Calculated properties

r2SCAN meta-GGA gives the (001) surface of Mo4InB4 (Immm) a specific surface energy of 0.9 J/m².

r²SCAN+rVV10 gives the (001) surface of Bi23MoAs7Te24Se (Cm) a specific surface energy of 0.3 J/m².

r2SCAN meta-GGA gives the (221) face of L12 Ni$_{3}$Pd (Pm$\bar{3}$m) a specific surface energy of 2.0 J/m².

r2SCAN meta-GGA gives the (331) face of ScCo$_{2}$Al (Fm$\bar{3}$m) a specific surface energy of 2.1 J/m².

r²SCAN+rVV10 predicts that the (010) face of Ag$_{2}$CdSnSe$_{2}$S$_{2}$ (Pc) has a specific surface energy of 0.3 J/m².

r²SCAN+rVV10 gives the (11$\bar{2}$2) face of Pr$_{2}$RuI$_{2}$ (P$\bar{3}$m1) (remark: perhaps lowered by a distortion) a specific surface energy of 0.2 J/m².

r2SCAN meta-GGA predicts that the (112) face of CsAlAs$_{4}$ (Pnma) has a specific surface energy of 0.5 J/m².

r2SCAN meta-GGA predicts that the (103) face of Fe$_{4}$Pd$_{4}$B (I4/mmm) (remark: perhaps lowered by a distortion) has a specific surface energy of 1.7 J/m².